First-principles data

tetragonal AgAu2GeTe4 (space group I-42m, No. 121) / r2SCAN+rVV10 / Bader partial charge averaged over Ag sites 0.12 e / Bader partial charge averaged over Au sites -0.27 e / Bader partial charge averaged over Ge sites 0.40 e / Bader partial charge averaged over Te sites 0.00 e
orthorhombic NaMn2VF8 (space group Cmmm, No. 65) / r2SCAN+U / Bader partial charge averaged over Na sites 0.91 e / Bader partial charge averaged over Mn sites 1.67 e / Bader partial charge averaged over V sites 2.13 e / Bader partial charge averaged over F sites -0.80 e
rhombohedral Zr2Fe3Al (space group R-3m, No. 166) / r²SCAN / Bader partial charge averaged over Zr sites 1.23 e / Bader partial charge averaged over Fe sites -1.02 e / Bader partial charge averaged over Al sites 0.61 e
orthorhombic Ra2BeSb2 (space group Ibam, No. 72) / r2SCAN+rVV10 / Bader partial charge averaged over Ra sites 1.31 e / Bader partial charge averaged over Be sites 1.31 e / Bader partial charge averaged over Sb sites -1.97 e
tetragonal Pd5BiSb (space group P4/mmm, No. 123) / r²SCAN / Bader partial charge averaged over Pd sites -0.24 e / Bader partial charge averaged over Bi sites 0.57 e / Bader partial charge averaged over Sb sites 0.63 e
tetragonal PuOs2Si2 (space group I4/mmm, No. 139) / r²SCAN / Bader partial charge averaged over Pu sites 1.51 e / Bader partial charge averaged over Os sites -1.39 e / Bader partial charge averaged over Si sites 0.64 e
GaN (space group P42/mnm) / r²SCAN / Bader partial charge averaged over Ga sites 1.66 e / Bader partial charge averaged over N sites -1.66 e
orthorhombic perovskite CaZrS3 / r²SCAN / Bader partial charge averaged over Ca sites 1.55 e / Bader partial charge averaged over Zr sites 2.22 e / Bader partial charge averaged over S sites -1.26 e
cubic Ca3Ni4Cu4 (space group I-43m, No. 217) / r²SCAN / Bader partial charge averaged over Ca sites 1.37 e / Bader partial charge averaged over Ni sites -0.44 e / Bader partial charge averaged over Cu sites -0.59 e
tetragonal CaCl2 (space group P4_2/mnm, No. 136) / r2SCAN+rVV10 / Bader partial charge averaged over Ca sites 1.61 e / Bader partial charge averaged over Cl sites -0.81 e
hexagonal Ti4AuC2Bi (space group P-6m2, No. 187) / r²SCAN / Bader partial charge averaged over Ti sites 1.54 e / Bader partial charge averaged over Au sites -1.15 e / Bader partial charge averaged over C sites -2.11 e / Bader partial charge averaged over Bi sites -0.78 e
hexagonal CaZnPb (space group P6_3/mmc, No. 194) / r²SCAN / Bader partial charge averaged over Ca sites 1.41 e / Bader partial charge averaged over Zn sites -0.15 e / Bader partial charge averaged over Pb sites -1.26 e
trigonal Pt4Cu7Au (space group P-3m1, No. 164) / r²SCAN / Bader partial charge averaged over Pt sites -0.34 e / Bader partial charge averaged over Cu sites 0.23 e / Bader partial charge averaged over Au sites -0.23 e
monoclinic TiAu2Zn6 (space group C2/m, No. 12) / r²SCAN / Bader partial charge averaged over Ti sites 1.43 e / Bader partial charge averaged over Au sites -1.20 e / Bader partial charge averaged over Zn sites 0.16 e
RbZn4As2P (space group P4/mmm) / r²SCAN / Bader partial charge averaged over Rb sites 0.80 e / Bader partial charge averaged over Zn sites 0.59 e / Bader partial charge averaged over As sites -0.99 e / Bader partial charge averaged over P sites -1.18 e
rhombohedral MoGa12Al6 (space group R-3, No. 148) / r²SCAN / Bader partial charge averaged over Mo sites -1.09 e / Bader partial charge averaged over Ga sites -0.42 e / Bader partial charge averaged over Al sites 1.03 e
orthorhombic FeRh2IrO8 (space group Cmmm, No. 65) / r2SCAN+U / Bader partial charge averaged over Fe sites 1.96 e / Bader partial charge averaged over Rh sites 1.69 e / Bader partial charge averaged over Ir sites 2.07 e / Bader partial charge averaged over O sites -0.93 e
Hf2Zn3Al (space group Fmmm) / r²SCAN / Bader partial charge averaged over Hf sites 1.26 e / Bader partial charge averaged over Zn sites -0.93 e / Bader partial charge averaged over Al sites 0.28 e
tetragonal Mg2Pd8Zn (space group P4/mmm, No. 123) / r²SCAN / Bader partial charge averaged over Mg sites 1.62 e / Bader partial charge averaged over Pd sites -0.46 e / Bader partial charge averaged over Zn sites 0.48 e
monoclinic Cu6Au2Ge (space group P2/m, No. 10) / r²SCAN / Bader partial charge averaged over Cu sites 0.15 e / Bader partial charge averaged over Au sites -0.41 e / Bader partial charge averaged over Ge sites -0.06 e
orthorhombic VPd2Au (space group Cmcm, No. 63) / r²SCAN / Bader partial charge averaged over V sites 1.29 e / Bader partial charge averaged over Pd sites -0.35 e / Bader partial charge averaged over Au sites -0.58 e
cubic YAl4Sn (space group F-43m, No. 216) / r²SCAN / Bader partial charge averaged over Y sites 1.47 e / Bader partial charge averaged over Al sites -0.30 e / Bader partial charge averaged over Sn sites -0.26 e
monoclinic Pt2Ag2Au3 (space group C2/m, No. 12) / r²SCAN / Bader partial charge averaged over Pt sites -0.20 e / Bader partial charge averaged over Ag sites 0.29 e / Bader partial charge averaged over Au sites -0.06 e
SrZn2GeSi (space group I4mm) / r²SCAN / Bader partial charge averaged over Sr sites 1.38 e / Bader partial charge averaged over Zn sites 0.09 e / Bader partial charge averaged over Ge sites -0.89 e / Bader partial charge averaged over Si sites -0.66 e
tetragonal SrMg2AuSn (space group I4mm, No. 107) / r²SCAN / Bader partial charge averaged over Sr sites 1.40 e / Bader partial charge averaged over Mg sites 1.45 e / Bader partial charge averaged over Au sites -2.28 e / Bader partial charge averaged over Sn sites -2.03 e
Ti3MnPd2Al3 (space group P-62m) / r²SCAN / Bader partial charge averaged over Ti sites 1.14 e / Bader partial charge averaged over Mn sites -1.83 e / Bader partial charge averaged over Pd sites -1.96 e / Bader partial charge averaged over Al sites 0.77 e
tetragonal ScRu2Si (space group P4/mmm, No. 123) / r²SCAN / Bader partial charge averaged over Sc sites 1.49 e / Bader partial charge averaged over Ru sites -0.83 e / Bader partial charge averaged over Si sites 0.16 e
La2Ni4PtGe3 (space group P-4m2) / r²SCAN / Bader partial charge averaged over La sites 1.58 e / Bader partial charge averaged over Ni sites -0.30 e / Bader partial charge averaged over Pt sites -0.94 e / Bader partial charge averaged over Ge sites -0.34 e
triclinic Ni13As2 (space group P-1, No. 2) / r²SCAN / Bader partial charge averaged over Ni sites 0.03 e / Bader partial charge averaged over As sites -0.18 e
monoclinic Y8NiZn2 (space group C2/m, No. 12) / r²SCAN / Bader partial charge averaged over Y sites 1.01 e / Bader partial charge averaged over Ni sites -3.03 e / Bader partial charge averaged over Zn sites -2.53 e
rhombohedral Sc3RuZn8 (space group R3m, No. 160) / r²SCAN / Bader partial charge averaged over Sc sites 1.49 e / Bader partial charge averaged over Ru sites -0.84 e / Bader partial charge averaged over Zn sites -0.45 e
La8Rh5Ag (space group I-4) / r²SCAN / Bader partial charge averaged over La sites 1.23 e / Bader partial charge averaged over Rh sites -1.72 e / Bader partial charge averaged over Ag sites -1.21 e